Simulation summary

gas-phase reaction AlH2Et → AlH + C2H6; PBE0-D3(BJ) (remark: not checked against measurements); enthalpy change of the reaction at 298 K 106.8 kJ/mol; ΔS_rxn at 298 K and 1 bar 111 J/(mol K)
sinoite (disilicon dinitride oxide), H-N pair (H_i–N_O), charge +1, spin 1/2, about Cs symmetry, nucleus: N with 3 Si at 1.70 to 1.74 Å, 2.7 Å from the atom with the most spin, mean of 2 alike; hybrid DFT (HSE06); a_iso(¹⁴N) 8.25 MHz; b(¹⁴N) in A∥ = a + 2b 6.84 MHz; C_Q(¹⁴N) -1.39 MHz; quadrupole asymmetry parameter 0.08; net unpaired spin inside the atomic Voronoi polyhedron 0.123 electrons; s-orbital spin population in the atom's PAW sphere 0.005 electrons
Si(NHSiH3)2(OH)-OSiH3 + OH⁻ reaction in water (Si–O cleavage, silicon oxynitride cluster model), 3 extra explicit H2O, [etchant] = 1 M, associative pathway; LC-ωPBE-D3(BJ)/SMD//B3LYP-D4 (remark: this method missed its lab check); free energy of the pre-reaction complex with respect to the isolated reactants at 25 °C 3.9 kJ/mol; ΔG_TS1 relative to the sum of the isolated reactants (Si–O bond making, T = 25 °C) 45.8 kJ/mol; free energy of the adduct intermediate relative to the isolated reactants at 25 °C 7.7 kJ/mol; ΔG_TS2 relative to the free reactants (Si-O breaking, T = 25 °C) 44.0 kJ/mol; free energy of the product complex with respect to the isolated reactants at 25 °C 0.7 kJ/mol
scission of CH3N(CH2)CHCHN(CH2)CH2* into CH3N(CH)CHCHN(CH2)CH2* and H* on the (100) face of the δ phase of Ni2Si terminated by Ni (axes b < a < c); harmonic transition-state theory on r2SCAN+rVV10//rev-vdW-DF2 (remark: the same calculation in rev-vdW-DF2 missed its lab check on barriers); log10 of the rate constant of the forward reaction in s⁻¹ at 200 °C 4.9; log10 of the rate constant of the forward reaction in s⁻¹ at 300 °C 6.3; log10 of the rate constant of the forward reaction in s⁻¹ at 400 °C 7.3; log10 of the backward rate constant in site⁻¹ s⁻¹ at 300 °C and unit coverages 8.9